First-principles data

| Crystal | Space group | System | Method | Result |
|---|---|---|---|---|
| GaGeInNi3 | P-6m2, No. 187 | - | DFT (r2SCAN) | calculated density 8.14 g/cc; decomposition energy (negative if stable) -16 meV atom⁻¹; atomisation energy per atom 4.17 eV atom⁻¹; density of states at the Fermi level 0.53 per eV per atom |
| Cu2HfSe3 | C2/m, No. 12 | temperature: 300 | r2SCAN+rVV10 | κ_L along the highest-κ direction at room temperature (r2SCAN, BTE) 2.18 W/(m·K); isotope-pure κ_ph at room temperature, averaged over directions (BTE, r2SCAN) 1.74 W/(m·K); relative weight of four-phonon processes in the scattering of heat-conducting phonons at room temperature (r2SCAN Boltzmann transport) 15.0 %; thermal-conductivity-weighted median phonon mean free path at room temperature from r2SCAN BTE calculations 54.4 nm; a-axis lattice thermal conductivity at room temperature (r2SCAN, phonon BTE) 1.72 W/(m·K); κ_L along b at room temperature (r2SCAN, phonon BTE) 2.18 W/(m·K) |
| Cu2Ta4O11 | C2/c | temperature: 300 | hybrid DFT (HSE06) | mean phonon thermal conductivity κ_ph at room temperature for isotopically pure material (Boltzmann transport, HSE06) 2.69 W/(m·K); four-phonon scattering fraction for heat-carrying phonons at room temperature (BTE, HSE06) 14.8 %; phonon MFP at 50% of cumulative κ_L at room temperature from the HSE06 Boltzmann transport equation 8.3 nm |
| MoN | P63/mmc | - | DFT (r2SCAN) | magnetic moment per atom 0.0 μB per atom |